Computed values

CaTeO4 (Cmcm) by MACE-MPA-0 (machine-learned potential) → formation energy -1.8 eV/atom
ZrSnSe4 (P-3m1) by r2SCAN+D3(BJ)-ATM (remark: doubtful: it includes the strain energy of another functional's geometry) → formation energy -1.0 eV/atom
NbCo6Ge4Si2 (P-6m2) by vdW-DF-cx → formation energy -0.4 eV/atom
Sn₃Si₄Ge₇ (R3m, #160), R3m ordered phase, 29% dissimilar pairs by MACE-MPA-0 (machine-learned potential) → formation energy 0.1 eV/atom
Sn₂CdZnO₄ (Pm, #6) by MACE-MPA-0 (machine-learned potential) → formation energy -1.3 eV/atom
Cd₇SSe₃Te₃ (Cm, #8) by vdW-DF-cx (remark: doubtful: it includes the strain energy of another functional's geometry) → formation energy -0.4 eV/atom
Sn3Ge3Pb4 (Imm2) by LAK → formation energy 0.1 eV/atom
YGa₂N₃ (P3̄m1, #164) by PET-MAD-S 1.6 (machine-learned potential) → formation energy -0.7 eV/atom
Si₅C₃ (P4̄3m, #215) by PET-MAD-S 1.6 (machine-learned potential) → formation energy 0.1 eV/atom
BiSbTe₃ (Cm, #8) by PET-OMAD-S (machine-learned potential) (remark: doubtful: it includes the strain energy of another functional's geometry) → formation energy -0.1 eV/atom
SrInPb (Pnma) by WC (remark: doubtful: it includes the strain energy of another functional's geometry) → formation energy -0.5 eV/atom
CoCu (Imma, #74) by GGA-PBE (remark: doubtful: it includes the strain energy of another functional's geometry) → formation energy 0.2 eV/atom
AlBN₂ (P3m1, #156) by rev-vdW-DF2 → formation energy -0.7 eV/atom
BaCaHf₂O₆ (Pm, #6) by r²SCAN (remark: doubtful: it includes the strain energy of another functional's geometry) → formation energy -3.6 eV/atom
Mg₄SSe₂Te (Pmm2, #25) by GGA-PBE (remark: doubtful: it includes the strain energy of another functional's geometry) → formation energy -1.2 eV/atom
TlBiTeSe (C2/m) by MACE-MPA-0 (machine-learned potential) → formation energy -0.4 eV/atom